## TbGaI (P-3m1)
optB86b-vdW results
energy barrier for interlayer sliding: 1.30 meV/Å²
interlayer sliding barrier (at the harder gap if there are two): 1.30 meV/Å²

## YInSe3 (R3m)
r2SCAN+rVV10 results
energy barrier for interlayer sliding: 2.77 meV/Å²
interlayer sliding barrier (at the harder gap if there are two): 2.77 meV/Å²

## VSCl (C2/m)
r2SCAN+D4 results
energy barrier for interlayer sliding: 1.28 meV/Å²

## Sb2TeSe2 (R-3m)
r2SCAN+D4 results
energy barrier for interlayer sliding: 2.53 meV/Å²
interlayer sliding barrier (at the harder gap if there are two): 2.53 meV/Å²